1. gas-phase reaction SbMe2(OiPr) → SbMe2 + OiPr: ωB97M(2)//PBE0-D3(BJ) (remark: not checked against measurements) BDE_298 306.7 kJ/mol
2. the gas-phase dissociation P(OEt)2⁻ → P(OEt)⁻ + OEt: ωB97M-V//ωB97X-D3(BJ) (remark: not checked against measurements; a structure keeps a stray imaginary mode) 0 K dissociation energy 3.50 eV
3. NiSi in Pnma, cleavage on the (010) plane, MnP-type structure, axes b < a < c, cut between atomic planes 1.67 Å apart, with Ni and Si outermost on both sides: r2SCAN meta-GGA (remark: not checked against measurements) relaxed W_sep (1×1 cell, total for the two surfaces) 4.07 J m⁻², sum of the unrelaxed surface energies of the two cleavage faces (γ1 + γ2) 4.28 J m⁻², σ_max of the rigid traction–separation curve 31.9 GPa, separation δ at maximum traction 0.6 angstrom, rigid separation energy per cut bond 0.63 eV
4. GaAs in F-43m, (111) coherent twin boundary, rotational twin, in-plane biaxial tension, ε = +2%: HSE06 on r2SCAN geometries (remark: not checked against measurements) fault energy per unit area 27.8 mJ/m²
5. AlN (wurtzite), Mg content 8.33% and Zr content 8.33% of cation sites, (0001)-oriented film at +1% biaxial strain, single Al40Mg4Zr4N48 special quasirandom structure: r2SCAN meta-GGA (remark: not checked against measurements) unit-cell edge length a 3.210 angstrom, lattice constant c 4.974 angstrom
6. Ir(211) with adsorbed C2H4: detailed balance with unit sticking on rev-vdW-DF2 (remark: this method missed its lab check on binding energies) log10(k_des/s⁻¹) at 200 °C -4.3, log10(k_des/s⁻¹) at 300 °C -0.7, log10(k_des/s⁻¹) at 400 °C 1.8
7. aqueous [TiCl(OH)3(H2O)2], distorted octahedral, singlet: B3LYP-D4/C-PCM with no outer waters interatomic distance between bonded titanium and chlorine atoms 2.447 angstrom, shortest titanium–hydroxide bond length 1.827 angstrom, maximum Ti–O bond length to a hydroxide ligand 1.840 angstrom, r_min(Ti–O_water) 2.251 angstrom, largest Ti–Ow bond distance 2.283 angstrom
8. diamond cubic Si, substitutional technetium dopant (TcSi), charge +1, spin 1, about Td symmetry, nucleus: Si with 3 Si at 2.36 Å and 1 Tc at 2.42 Å, 2.42 Å from the atom with the most spin, mean of 4 alike: PBEsol on HSE06 geometries (remark: not fully relaxed; another electronic state than HSE06's; not a gapped ground state in this method) spin density integrated over the atom's Voronoi cell 0.003 electrons